Simulation summary

r2SCAN run on Ag3ZnIn (space group P-1) finished: average atomic basin volume of silver from Bader analysis = 18.3 Å^3, average atomic basin volume of zinc from Bader analysis = 14.2 Å^3, average atomic basin volume of indium from Bader analysis = 19.3 Å^3
r2SCAN run on CrNiRh6 (space group P4/mmm) finished: average atomic basin volume of chromium from Bader analysis = 9.4 Å^3, average atomic basin volume of nickel from Bader analysis = 10.4 Å^3, average atomic basin volume of rhodium from Bader analysis = 14.4 Å^3
r2SCAN+U run on La2NiAlO6 (space group C2/m) finished: average atomic basin volume of lanthanum from Bader analysis = 16.8 Å^3, average atomic basin volume of nickel from Bader analysis = 7.2 Å^3, average atomic basin volume of aluminum from Bader analysis = 3.1 Å^3, average atomic basin volume of oxygen from Bader analysis = 11.4 Å^3
r2SCAN run on Sr2Cu4AlSi3 (space group P-4m2) finished: average atomic basin volume of strontium from Bader analysis = 17.2 Å^3, average atomic basin volume of copper from Bader analysis = 17.3 Å^3, average atomic basin volume of aluminum from Bader analysis = 11.1 Å^3, average atomic basin volume of silicon from Bader analysis = 20.1 Å^3
r2SCAN+rVV10 run on Rb3NpPu2S6 (space group C2/m) finished: average atomic basin volume of rubidium from Bader analysis = 27.8 Å^3, average atomic basin volume of neptunium from Bader analysis = 21.3 Å^3, average atomic basin volume of plutonium from Bader analysis = 21.0 Å^3, average atomic basin volume of sulfur from Bader analysis = 32.5 Å^3
r2SCAN run on Co2Rh2IrPt2 (space group C2/m) finished: average atomic basin volume of cobalt from Bader analysis = 10.0 Å^3, average atomic basin volume of rhodium from Bader analysis = 13.9 Å^3, average atomic basin volume of iridium from Bader analysis = 15.9 Å^3, average atomic basin volume of platinum from Bader analysis = 16.0 Å^3
r2SCAN+rVV10 run on CeYO2I2 (space group P4mm) finished: average atomic basin volume of cerium from Bader analysis = 18.8 Å^3, average atomic basin volume of yttrium from Bader analysis = 14.2 Å^3, average atomic basin volume of oxygen from Bader analysis = 13.0 Å^3, average atomic basin volume of iodine from Bader analysis = 44.4 Å^3
r2SCAN run on Y2CoPt3Ga4 (space group P-4m2) finished: average atomic basin volume of yttrium from Bader analysis = 15.5 Å^3, average atomic basin volume of cobalt from Bader analysis = 15.0 Å^3, average atomic basin volume of platinum from Bader analysis = 25.2 Å^3, average atomic basin volume of gallium from Bader analysis = 14.4 Å^3
r2SCAN run on BaSn5 (space group Immm) finished: average atomic basin volume of barium from Bader analysis = 28.6 Å^3, average atomic basin volume of tin from Bader analysis = 31.5 Å^3
r2SCAN+rVV10 run on Ba2AsSe4 (space group P21/m) finished: average atomic basin volume of barium from Bader analysis = 27.4 Å^3, average atomic basin volume of arsenic from Bader analysis = 18.9 Å^3, average atomic basin volume of selenium from Bader analysis = 34.3 Å^3
r2SCAN run on FeRhPd (space group I4mm) finished: average atomic basin volume of iron from Bader analysis = 10.1 Å^3, average atomic basin volume of rhodium from Bader analysis = 15.8 Å^3, average atomic basin volume of palladium from Bader analysis = 16.0 Å^3
r2SCAN+rVV10 run on Rb3AcU2Se6 (space group C2/m) finished: average atomic basin volume of rubidium from Bader analysis = 29.1 Å^3, average atomic basin volume of actinium from Bader analysis = 26.1 Å^3, average atomic basin volume of uranium from Bader analysis = 23.4 Å^3, average atomic basin volume of selenium from Bader analysis = 40.5 Å^3
r2SCAN+rVV10 run on SrTeS3 (space group P21/m) finished: average atomic basin volume of strontium from Bader analysis = 18.7 Å^3, average atomic basin volume of tellurium from Bader analysis = 20.4 Å^3, average atomic basin volume of sulfur from Bader analysis = 28.9 Å^3
r2SCAN run on Sc2Rh2GaAl3 (space group Cm) finished: average atomic basin volume of scandium from Bader analysis = 11.5 Å^3, average atomic basin volume of rhodium from Bader analysis = 29.6 Å^3, average atomic basin volume of gallium from Bader analysis = 18.8 Å^3, average atomic basin volume of aluminum from Bader analysis = 11.3 Å^3
r2SCAN+rVV10 run on NbS2 (space group P-6m2) finished: average atomic basin volume of niobium from Bader analysis = 12.6 Å^3, average atomic basin volume of sulfur from Bader analysis = 26.0 Å^3
r2SCAN run on Hf5Zr2Co2Pd (space group P4/mbm) finished: average atomic basin volume of hafnium from Bader analysis = 17.5 Å^3, average atomic basin volume of zirconium from Bader analysis = 19.3 Å^3, average atomic basin volume of cobalt from Bader analysis = 20.5 Å^3, average atomic basin volume of palladium from Bader analysis = 25.1 Å^3